HSE06 on r2SCAN geometries predicts that an In atom (bonded to 6 O; 3.98 Å from the defect) at an O vacancy holding two H (charge 0; as two H on metals; the missing O was bonded to 1 In, 1 Ga and 1 Zn; nearest metals Ga at 1.7 Å, Zn at 1.8 Å, In at 2.7 Å, Zn at 2.8 Å and In at 3.5 Å) in InGaZnO$_4$ in a low-density amorphous state at 5.24 g/cm³ (remark: such values missed their lab check, which had only other elements; a learned potential made the glass) has a ¹¹⁵In nuclear quadrupole coupling constant (C_Q) of -155 MHz.